Simulation summary

Calculations on Mn substituting for Cu in CuInSiTe4 (I-4) (1 in 5) with DFT-LDA (remark: doubtful: the moment doesn't fit the electron count, so bands are partly filled on this k-mesh) yield a calculated widest gap near the Fermi level of 0.776 eV and a calculated gap between filled and empty levels of 0.000 eV.